* HgZn4S4Se (R3m): GGA-PBEsol ΔE<sub>f</sub> -0.63 eV atom⁻¹
* In<sub>2</sub>GaScSb<sub>4</sub> (P3m1): GGA-PBEsol ΔE<sub>f</sub> -0.13 eV atom⁻¹
* PbSiAs2 (R3m): DFT-LDA (remark: doubtful: it includes the strain energy of another functional's geometry) ΔE<sub>f</sub> 0.14 eV atom⁻¹
* VIr<sub>2</sub>NbO<sub>8</sub> (Imm2): GGA-PBEsol ΔE<sub>f</sub> -1.77 eV atom⁻¹
* Ge<sub>4</sub>SnS<sub>3</sub>Te<sub>2</sub> (I4mm): DFT-LDA (remark: doubtful: it includes the strain energy of another functional's geometry) ΔE<sub>f</sub> -0.18 eV atom⁻¹
* Co<sub>3</sub>NiGeSi<sub>3</sub> (R3): PW91 (remark: doubtful: it includes the strain energy of another functional's geometry) ΔE<sub>f</sub> -0.41 eV atom⁻¹
* NaInCl<sub>4</sub> (P3m1): DFT-LDA ΔE<sub>f</sub> -1.26 eV atom⁻¹
* Zn<sub>2</sub>SSe (P3m1): GGA-PBEsol (remark: doubtful: it includes the strain energy of another functional's geometry) ΔE<sub>f</sub> -0.73 eV atom⁻¹